DFT results

crystal & case & functional & remark & result \\
\hline
hydroxylated (101) face of α-cristobalite SiO$_{2}$ with 4.9 OH nm⁻² present as single silanols & band of the O-H stretch of weakly hydrogen-bonded OH bonded to Si (one mode per cell) at the reacting site after the step O-H* + Si(nPr)(OMe)3 → O-Si(OMe)3* + C3H8, cell covering 1.6 square nanometres & r2SCAN+rVV10 & the product may have lower forms & mean bond distance of the stretching bonds 0.967 Å; interatomic force constant along the bond axis, from the Cartesian Hessian 47.7 eV/Å²; H-bond length d(H···O) 2.39 Å \\
(0001)-oriented β-Si$_{3}$N$_{4}$ with 6.0 NH$_{2}$ and 6.0 NH surface species per nm² & band of the Si-N stretch of NH2 bonded to Si (mixed with the Si-N stretch of NH2 bonded to Hf and Si; 2 modes per cell) at the reacting site before the step N-HfCl2(NH2)* + NH3 → N-HfCl(NH2)2* + HCl (earlier: HfCl4 binds at N-H and loses Cl as HCl, then NH3 replaces the grafted group's Cl with NH2, releasing HCl), cell covering 1.5 square nanometres & r2SCAN+rVV10 & - & mean bond distance of the stretching bonds 1.738 Å; interatomic force constant along the bond axis, from the Cartesian Hessian 18.5 eV/Å² \\